Computed values

We ran ωB97M-V//PBE0-D3(BJ) on the gas-phase reaction Co(iPr-amd)2 → Co(CH3CH(CH3)NC(CH3)NCHCH3)(iPr-amd) + CH3 (iPr-amd: N,N'-diisopropylacetamidinate) (remark: not checked against measurements; spin-contaminated; a ground state's spin is unsure) and found that its ΔrH(298 K) is 308.0 kJ/mol.
When the dissociation of adsorbed HCN into adsorbed CH and N on Rh(111) is calculated with r2SCAN+rVV10//rev-vdW-DF2 (remark: not checked against measurements; the slab's lower magnetic state isn't used), the energy of reaction with all species adsorbed separately is -0.85 eV.
When gas-phase ligand exchange between Ni(TMEDA)Cl2 and Si2H6 to give NiH(TMEDA)Cl and SiH3SiH2Cl (tmeda: tetramethylethylenediamine) is calculated with PW6B95-D3(BJ)//ωB97X-D3(BJ) (remark: not checked against measurements; the saddle lies below the separated products), the activation enthalpy ΔH‡ at 298 K for the triplet pathway from isolated reactants is 66.6 kJ/mol.
When gaseous Ru(CO)(PH3) (name: carbonyl(phosphine)ruthenium) is calculated with ωB97X-D3(BJ) (remark: a ground state's spin is unsure), the r(Ru-C) is 1.893 angstrom, the r(Ru-P) is 2.359 angstrom and the C-Ru-P bond angle is 177 °.
When the gas-phase reaction MoCl5 + Si(NH2)(OSiH3)3 → Mo(NH2)Cl4 + SiCl(OSiH3)3 (second reactant: a molecular model of an amino group on oxide; surface modeled: silicon oxynitride) is calculated with PBE0-D3(BJ)//ωB97X-D3(BJ) (remark: not checked against measurements), the ΔrH(298 K) is -52.3 kJ/mol.
When Ba(Zr) in baddeleyite (zirconium oxide) is calculated with DD-RSH-CAM (remark: a charge may not be stable), the (0/+) defect level above the top of the valence band is 1.81 eV, the (0/+) defect level below the bottom of the conduction band is 4.48 eV, the (-/0) defect level above the top of the valence band is 1.94 eV and the (-/0) defect level below the bottom of the conduction band is 4.35 eV.
We ran r2SCAN+rVV10 on perovskite BaZrO3 with 6 Ca for Ba in 8 formula units (one quasi-random cell, stress-free, space group P42mc, pseudocubic axes a ≤ b ≤ c) (remark: not checked against measurements; the perovskite cell's tilts and polarity may come from its cation order) and found that its mean interoctahedral B–X–B bond angle is 150.2 °.
We ran r2SCAN+rVV10 on a freestanding (011)-oriented Hf0.5Zr0.5O2 thin film 8 cation layers thick, cut from the ferroelectric orthorhombic Pca2_1 phase (polar axis c, Hf and Zr in alternate planes, with 2 × (F⁻ added on the positive face and O replaced by F on the negative face) per 37 Å² cell, faces named by its polarization as cut) (remark: not checked against measurements; the film left that phase as it relaxed, and what it became depends on the search) and found that its excess energy normalised to surface area, averaged over both sides, taking the crystal and free HF and H2O at 0 K as zero is 0.816 J m-2, its E_rel w.r.t. bulk monoclinic P21/c, HF(g) and H2O(g) at 0 K is 277.3 meV per cation and its vacuum level on the side the polarization points toward minus that on the opposite side is 0.00 eV.